Simulation summary

Compound  Space group  Theory  Excess of the least direct gap over the band gap by DD-r2SCANH [eV]
SrCa(CO3)2  R-3  DD-r2SCANH with spin-orbit coupling  0.18
YI3  R-3  DD-r2SCANH with spin-orbit coupling  0.40
RbSbTe2  R-3m  DD-r2SCANH with spin-orbit coupling  0.42
ScAlO3  R3c  DD-r2SCANH  0.16
SrCuSF  P4/nmm  DD-r2SCANH with spin-orbit coupling  0.00
LuAgF4  P3  DD-r2SCANH with spin-orbit coupling  0.03
Tl3BO3  P63/m  DD-r2SCANH with spin-orbit coupling  0.16
K4SnSb2F14  P-1  DD-r2SCANH with spin-orbit coupling  0.00
antifluorite Li2Te  Fm-3m  DD-r2SCANH with spin-orbit coupling  0.90
SrLu2O4  Cmcm  DD-r2SCANH with spin-orbit coupling  0.12
ZnP2O6  P21  DD-r2SCANH with spin-orbit coupling  0.08
YbBrF  P4/nmm  DD-r2SCANH with spin-orbit coupling  0.00